Simulation summary

MoWSi₂ in P6̄m2, #187, neutral Mo_W defect, 36-atom cell, from the pure elements by PET-OMat-S (machine-learned potential) → formation energy E_f -0.46 eV
WHfCN in P3m1, #156, neutral V_C defect, 36-atom cell, from the pure elements by RPBE (remark: doubtful: it includes the strain energy of another functional's geometry) → formation energy E_f 2.27 eV